gaseous Zr2(C8H13O3)2(OiPr)6 in the saturated vapor over solid Zr2(C8H13O3)2(OiPr)6 (C8H13O3 has SMILES CC([O-])=CC(=O)OC(C)(C)C), molecular crystal, space group P-1, 2 formula units per primitive cell by r2SCAN+rVV10//rev-vdW-DF2 (remark: the same calculation in rev-vdW-DF2 missed its lab check on differences between like compounds; melting and decomposition are ignored; a very soft mode may overstate the entropy and pressure) -> vapor mole fraction y_i at P_sat = 1 Torr 0.54
gas-phase reaction AlCl2(StBu) → AlCl2 + StBu by r2SCAN-D4//PBE0-D3(BJ) (remark: not checked against measurements) -> bond dissociation enthalpy, ΔH_298 356.9 kJ/mol
V_O in amorphous In-Ga-O (In:Ga = 1:5 at. ratio), mean over 3 sites with 4 Ga around the O site by HSE06 (remark: a learned potential made the glass; not checked against measurements) -> lowest vacancy hopping barrier for a single hop in the +2 charge state 1.04 eV
gas-phase reaction CdBr → Cd + Br by ωB97M(2)//PBE0-D3(BJ) -> bond dissociation enthalpy, ΔH_298 148.5 kJ/mol
bare α-Al2O3(0001), surface Al atom (bonded to 3 O, and to Cl of the adsorbate; 0.7 Å above the adsorbate-free surface's top heavy atom; one of 2 alike) beside reacted BCl3 (split into BCl2 (on Al and O) and Cl (on Al)), coverage 0.73 per nm² by HSE06 ΔSCF on r2SCAN+rVV10 geometries (remark: its lab check passed, but had no case like this; its calibration, in a metal, may not carry over; other products may be lower) -> binding energy E_b of the aluminum 2p3/2 level with respect to the vacuum level of the surface without adsorbates (calibrated to one measured line) 78.59 eV
beta-Ga2O3 (C2/m), interstitial Si, with the pure elements as reservoirs by HSE06 (remark: a lower state may be missing; not checked against measurements) -> formation energy with the Fermi level at midgap -2.29 eV, thermodynamically stable charge state at E_F = E_VBM + E_g/2 4 e, E_f(q = +4, E_F = E_VBM) -10.74 eV
Si2H6(ads) → 2 SiH3(ads) on Rh(111) with 6.0 preadsorbed Cl atoms per nm², 1.01 nm² cell by r2SCAN+rVV10//rev-vdW-DF2 (remark: the same calculation in rev-vdW-DF2 missed its lab check on clean surfaces' barriers; it may split as it lands; the path may rise further; only an estimate, as no saddle converged; the slab's lower magnetic state isn't used; further bonds break past the saddle) -> activation energy (E_a) relative to the adsorbed reactant state 0.01 eV
bare W(110) surface, reaction Hf(OiPr)4 → C12H27HfO4* + H* (by C-H scission; Hf(OiPr)4 = tetraisopropoxohafnium) at a full inhibitor layer of butanethiol (bound by BuSH → C4H9* + S* + ½ H2; 2.7 per nm²), less one molecule per cell,, 1.48 nm² cell, gas at 10 Pa by transition-state theory on optB88-vdW//r2SCAN+rVV10 (remark: not checked against measurements; a higher saddle may lie on the way; an unconfirmed saddle; the inhibitors move aside, over an unknown barrier; with estimated vibrations) -> k_B T² d ln k/dT for the reaction from the adsorbed state at 250 °C 1.19 eV, log10 of the surface reaction rate constant relative to the adsorbed state, k in s⁻¹, T = 250 °C 0.9, log10 of the reactive sticking coefficient at 250 °C -0.3
OsO4 adsorbed on bare Cu(111), coverage 1.14 per nm², intact by vdW-DF2 -> shortest bond from adsorbate Os to surface Cu 2.88 angstrom
gas-phase reaction SiCl(CH3)3 + cyclo[CH2SiH2CH2SiH2] → Si(CH3)3(CH2SiH2CH2SiH2Cl), second reactant: a molecular model of a carbosilane ring of two Si; surface modeled: a low-k organosilicate by transition-state theory with Eckart tunneling on ωB97M-V//ωB97X-D3(BJ) (remark: not checked against measurements; another of the model's groups binds in the highest saddle, which may lie too low) -> log10 k_HPL at 100 °C (k in cm³/molecule/s) -43.0, log10 k_HPL at 200 °C (k in cm³/molecule/s) -37.2, log10 k_HPL at 300 °C (k in cm³/molecule/s) -33.4, log10 k_HPL at 400 °C (k in cm³/molecule/s) -30.6
the reaction MoO2Cl2(g) + CH3OH(g) → Mo(s) + CO2(g) + 2 HCl(g) + H2O(g) by CCSD(T) with measured sublimation enthalpies -> heat of reaction at 298 K (ΔH) -0.11 eV
ligand-exchange intermediate for SiCl4(g) + AlH3(g) → SiHCl3(g) + AlH2Cl(g), singlet, with both the old and the new bonds by ωB97X-D3(BJ) -> distance between the Al and Cl atoms that become bonded in the reaction 2.31 angstrom, Mayer bond order of the Al–Cl bond formed in the reaction 0.59
CH3CN* on NiSi(010) (Ni/Si termination, cell with b < a < c) by rev-vdW-DF2 -> ΔZPE of adsorption 0.04 eV, net atoms-in-molecules (AIM) charge of the adsorbate -1.30 e, work-function difference between the surface with and without the adsorbate, one adsorbate per 1.16 nm² -0.23 eV, highest harmonic wavenumber of the adsorbate 3030 cm^-1
HfI4 adsorbed on amorphous Si2N2O with 1.7 NH2, 3.4 OH and 3.4 NH per nm², coverage 0.85 per nm², intact by HSE06-D3//r2SCAN+rVV10 (remark: not checked against measurements; one small patch, and a learned potential made the glass; the surface is metastable, as it has a lower form; a bond of the surface opens) -> ΔE_ads (negative means binding) -1.93 eV
cubic AlIr (#221), O interstitial, most stable site, O next to 2 Al and 2 Ir by r2SCAN (remark: the real crystal is probably full of vacancies, unlike this ideal one) -> O vibrational energy ħω (lowest of three modes, frozen host lattice) 54 meV, second-lowest of the three local vibrational mode energies of O (host atoms fixed) 72 meV, highest vibrational mode energy ħω of O (host atoms fixed) 87 meV
CH3C(C)CHC(C)CH adsorbed on the Ru(0001) surface by rev-vdW-DF2 (remark: this method missed its lab check) -> formation energy referenced to gas-phase CH4 and H2 6.18 eV
dissociation of adsorbed CH3CH into adsorbed CH3 and adsorbed CH on the Ru/Si-terminated (110) surface of CsCl-type RuSi by r2SCAN+rVV10//rev-vdW-DF2 (remark: the same calculation in rev-vdW-DF2 missed its lab check) -> activation energy (E_a) relative to the adsorbed reactant state 1.17 eV
cleavage of fluorine from surface-bound SiF3N(CH3)2, with SiF2N(CH3)2 and F both staying adsorbed, on NbSi2(10-12) terminated by silicon by harmonic transition-state theory on rev-vdW-DF2 (remark: this method missed its lab check on barriers; the saddle has no imaginary mode on a rigid slab; the surface itself rearranges; DFT didn't follow the whole path) -> log10 of the forward rate constant in s⁻¹ at 200 °C 5.4, log10 of the forward rate constant in s⁻¹ at 300 °C 6.5, log10 of the forward rate constant in s⁻¹ at 400 °C 7.2, log10 of the site-normalized backward rate constant in s⁻¹ at unit coverages, 300 °C 0.4, log10 of the reactive uptake coefficient per gas-surface collision at T = 300 °C -6.3
Ge(100)-(2×1), with one H on each dimer atom, ordered monolayer of the alkyne C14H26 (Ge-H* + R-C≡CH → Ge-CH=CHR*, R = dodecyl), 3.13 molecules per nm², 1 per cell by optB88-vdW on rev-vdW-DF2 geometries (remark: this kind of calculation missed its lab check; such changes were mostly too negative) -> surface-dipole contribution to the work function change on coating (vacuum-level step, no band bending) -0.78 eV
free-standing (101)-oriented anatase TiO2 film (I41/amd, 6 cation layers thick), 2×1 cell, bare by r2SCAN+rVV10 (remark: not checked against measurements) -> interlayer separation Δz between cation planes 1 and 2 (plane 1 at the surface, two-face average) 3.519 angstrom, interlayer separation Δz between cation planes 2 and 3 (plane 1 at the surface, two-face average) 3.498 angstrom, interlayer separation Δz between cation planes 3 and 4 (plane 1 at the surface, two-face average) 3.498 angstrom
the gas-phase dissociative electron attachment e⁻ + tBuCl → CH3CCl(CH2)CH3 + H⁻, parent molecule: tert-butyl chloride by CCSD(T)//ωB97X-D3(BJ) (remark: not checked against measurements) -> thermochemical onset at 0 K 3.60 eV
the reaction CCHC* → CHC* + C* on Si/Ti-terminated C54-TiSi2(131) (axes a < b < c) by rev-vdW-DF2 (remark: this method missed its lab check; the barrier may be too low, as DFT didn't follow the whole path) -> activation energy (E_a) relative to the adsorbed reactant state 1.49 eV
amorphous indium gallium zinc oxide with an atomic ratio of In:Ga:Zn = 10:1:1, O atom (bonded to 3 In and 1 Zn; 2.55 Å from the defect) at interstitial H (charge -1; as H on metal; nearest metals In at 2.0 Å, In at 2.0 Å, In at 2.5 Å, In at 3.0 Å and Zn at 3.1 Å) by HSE06 on r2SCAN geometries (remark: such values missed their lab check; a learned potential made the glass; usually not the lowest form at this charge) -> nuclear quadrupole coupling constant C_Q of ¹⁷O -2.25 MHz
Al(N(CH3)2)3Cl* → Al(N(CH3)2)2Cl* + N(CH3)2* on the Al/Sc-terminated Al3Sc(111) surface by RPBE//rev-vdW-DF2 -> activation energy (E_a) relative to the adsorbed reactant state 0.68 eV